DFT results

(010) CaPtAl surface [Pbcm, No. 57], 3.8 Å slab / hybrid DFT (HSE06) / density of states within about 0.2 eV of the Fermi level: 0.506 states/eV per atom
NiTa$_{2}$Se$_{6}$, two-dimensional crystal / DFT (r2SCAN) / lattice constant a: 3.408 Å / lattice constant b: 18.56 Å / height between the outermost atoms: 3.756 Å
RbLiO [Pnma] / DFT (LDA) (remark: doubtful: it includes the strain energy of another functional's geometry) / energy of formation: -1.67 eV per atom
MgRh$_{2}$Al [P4/mmm, No. 123] / DFT (r2SCAN) / lattice constant a: 3.014 Å / lattice constant c: 6.126 Å
Y$_{3}$Zn$_{2}$Ga [P$\bar{3}$m1, No. 164], point defect Va$_{Ga}^{0}$, 36-atom cell, μ$_{i}$ = μ$_{i}$(pure element) / PET-MAD-S 1.6 (machine-learned potential) / defect formation energy: 2.09 eV
(100) Zr$_{3}$Ta$_{2}$C$_{5}$ surface [C2/m, No. 12], 18.7 Å slab / DFT (r2SCAN) / density of states within about 0.2 eV of the Fermi level: 0.356 states/eV per atom
Hf$_{3}$ZrNb$_{2}$N$_{6}$ [P$\bar{6}$m2, No. 187], point defect Va$_{Hf}^{0}$ (site 2 of 2), 48-atom cell, μ$_{i}$ = μ$_{i}$(pure element) / DFT (r2SCAN) / defect formation energy: 3.27 eV
SrAgAuSnS$_{4}$ [C2, No. 5] / DFT (r2SCAN) / transverse speed of sound in a polycrystal: 1.361 km/s / elastic Debye temperature: 156.1 K
Ta$_{2}$W$_{3}$MoN$_{6}$ [Cm, No. 8], point defect Va$_{N}^{0}$ (next to 1 Ta and 5 W), 36-atom simulation cell / HSE12s / density of states within about 0.4 eV of the Fermi level: 0.310 states/eV per atom
IrRh$_{2}$In$_{3}$, film, in (010) orientation,, ≈13-Å-thick layer, film plane {110} in the underlying cubic frame, outermost In exchanged for Ga / hybrid DFT (HSE06) / calculated band gap: 0.00 eV
(11$\bar{2}$0) HgZn$_{4}$STe$_{4}$ surface [R3m, No. 160], 6.4 Å slab / HISS+SOC / calculated smallest direct gap: 2.513 eV
Li$_{2}$TlI$_{3}$ [P$\bar{4}$m2, No. 115] / OFR2 / calculated widest gap near the Fermi level: 3.049 eV / calculated gap between filled and empty levels: 3.049 eV